DFT results

1. one Sr atom on free-standing monolayer 1T-HfSe2 with one Se vacancy in the upper face: r²SCAN+rVV10 (remark: this method missed its lab check; may not be converged) energy at the penetration transition state, referenced to the free atom -0.05 eV, ETS for penetration vs. bulk Sr 1.93 eV, relative energy of the pass-through transition state (zero: adatom on pristine sheet) 3.40 eV
2. one N atom on free-standing monolayer h-BN with a four-atom hole (one B and its three neighbours): HSE06-D3(BJ) on r²SCAN+rVV10 geometries (remark: r2SCAN+rVV10 missed the one such barrier measured; bonds of the sheet break open; changing places with one of the sheet's atoms may be far easier; partly strain, at r2SCAN+rVV10's lattice constant) ETS for permeation (relative to the free atom) -6.53 eV, energy at the through-sheet transition state with respect to half a N2 molecule -1.66 eV, energy at the transition state for passing through, with respect to adsorption on the pristine sheet -6.33 eV
3. one F atom on free-standing graphene with a six-atom hole (one ring) whose 6 rim atoms each carry one F: rev-vdW-DF2 on r²SCAN+rVV10 geometries (remark: r2SCAN+rVV10 missed the one such barrier measured; changing places with one of the sheet's atoms may be far easier; changing places with one of the sheet's atoms is probably far easier; partly strain, at r2SCAN+rVV10's lattice constant) ETS for permeation (relative to the free atom) -0.28 eV, energy at the through-sheet transition state with respect to half a F2 molecule 0.90 eV, energy at the transition state for passing through, with respect to adsorption on the pristine sheet 1.61 eV
4. single Y atom on free-standing ML 1T-PtS2 with a top-bottom S vacancy pair at the shortest possible separation: rev-vdW-DF2 on r²SCAN+rVV10 geometries (remark: the same calculation in r2SCAN+rVV10 missed its lab check; the empty opening is metastable) energy at the penetration transition state, referenced to the free atom -5.60 eV, relative energy of the pass-through transition state (zero: adatom on pristine sheet) -1.09 eV
5. one S atom on free-standing graphene with a single C vacancy whose 3 rim atoms are replaced by N: RPBE-D3(0) on r²SCAN+rVV10 geometries (remark: r2SCAN+rVV10 missed the one such barrier measured; bonds of the sheet break open; partly strain, at r2SCAN+rVV10's lattice constant) ETS for permeation (relative to the free atom) 1.02 eV, energy at the transition state for passing through, with respect to adsorption on the pristine sheet 1.63 eV
6. Br/1H-MoS2 (one Br atom, pristine free-standing monolayer): RPBE-D3(0) on r²SCAN+rVV10 geometries (remark: r2SCAN+rVV10 missed the one such barrier measured; bonds of the sheet break open; new bonds form within the sheet; the top may be in a higher spin state; partly strain, at r2SCAN+rVV10's lattice constant) ETS for permeation (relative to the free atom) 8.16 eV, energy at the through-sheet transition state with respect to half a Br2 molecule 9.28 eV
7. one Ti atom adsorbed on 4% biaxially tensile-strained free-standing pristine monolayer 1H-WSe2: RPBE on r²SCAN+rVV10 geometries (remark: the same calculation in r2SCAN+rVV10 missed its lab check; may not be converged) energy at the penetration transition state, referenced to the free atom -1.26 eV